DFT results

crystal  system  theory  new Si-O bond length in the product [Å]  new O-H bond length in the product [Å]
α-cristobalite SiO2(101) with 4.9 OCH3 per nm²  etch step (*O)3Si(OCH3) + H2O(g) → (*O)2Si(OCH3)(OH) + *OH (H2O breaking the Si-O back bond), 1.63 nm² cell  r2SCAN+rVV10  1.65  0.98